DFT results

1. Al4SbBi3 (P-43m): DFT (r2SCAN) calculated band gap 0.55 eV
2. RaSnF6 (R-3), at 3 gigapascals: DFT (r2SCAN) calculated band gap 6.38 eV